Task: estimate the transition-state theory on rev-vdW-DF2//r2SCAN+rVV10 result for the reaction H2O → OH* + H* (dissociative adsorption) on bare Si(100)-p(2×2) with asymmetric dimers (1.18 nm² cell) (remark: r2SCAN+rVV10 missed its lab check on barriers; the path was followed in a higher electronic state).
Answer: log10 of the rate constant of crossing the barrier in s⁻¹ (from the adsorbed state, 100 °C) 10.6, log10 of the rate constant of crossing the barrier in s⁻¹ (from the adsorbed state, 200 °C) 11.0, log10 of the rate constant of crossing the barrier in s⁻¹ (from the adsorbed state, 300 °C) 11.2 and log10 of the rate constant of crossing the barrier in s⁻¹ (from the adsorbed state, 400 °C) 11.3